1. ordered GaAs0.6Sb0.4 (I-4m2, no. 119), (100) face, t_film = 8.3 Å: HISS γ_surf 0.6 J/m^2
2. Fe3Co2Pt (P-3m1, no. 164), (10-10) face, t_film = 3.5 Å: HSE06 (remark: doubtful: it includes the strain energy of another functional's geometry) γ_surf 2.2 J/m^2
3. LaAg2Zn2 (I4/mmm, no. 139), (100) face, t_film = 6.4 Å: MACE-MPA-0 (machine-learned potential) γ_surf 0.8 J/m^2
4. YAuSi (P-6m2, no. 187), (11-20) face, t_film = 8.5 Å: LDA (remark: doubtful: it includes the strain energy of another functional's geometry) γ_surf 1.6 J/m^2
5. ordered Zr0.5Ti0.5C (R-3m, no. 166), (11-20) face, t_film = 8.0 Å: r²SCAN γ_surf 3.5 J/m^2
6. MgGa2SiAs4 (I-42m, no. 121), (100) face, t_film = 11.5 Å: r²SCAN γ_surf 1.3 J/m^2
7. CoTi2S4 (C2/m, no. 12), (100) face, t_film = 11.0 Å: r²SCAN (remark: doubtful) γ_surf 2.1 J/m^2
8. Ca5ZnIn4 (P4/mmm, no. 123), (110) face, t_film = 8.0 Å: LDA (remark: doubtful: it includes the strain energy of another functional's geometry) γ_surf 0.9 J/m^2
9. Mg6Ga2N (Fm-3m, no. 225), (111) face, t_film = 9.9 Å: HSE06 (remark: doubtful: it includes the strain energy of another functional's geometry) γ_surf 0.7 J/m^2
10. MnCoB2 (Pmc21, no. 26), (010) face, t_film = 11.9 Å: r²SCAN γ_surf 2.1 J/m^2
11. HfTa2C2 (Immm, no. 71), (010) face, t_film = 6.5 Å: r²SCAN+D3(BJ)+SOC γ_surf 2.7 J/m^2
12. LiLa2NbO6 (P21/c), (010) surface, 8.6 Å film: GGA-PBEsol γ_surf 1.0 J/m^2
13. Be6NiZn (R-3m, no. 166), (11-20) face, t_film = 5.5 Å: HSE06 (remark: doubtful: it includes the strain energy of another functional's geometry) γ_surf 1.8 J/m^2
14. CuAl5 (P4/mmm, no. 123), (101) face, t_film = 10.9 Å: r²SCAN γ_surf 1.1 J/m^2
15. HfCo4Ge6 (I-42m, no. 121), (001) face, t_film = 8.5 Å: GGA-PBEsol γ_surf 1.5 J/m^2
16. cadmium selenide (CdSe) (P42/mnm, no. 136), (001) face, t_film = 4.3 Å: GGA-PBEsol γ_surf 0.3 J/m^2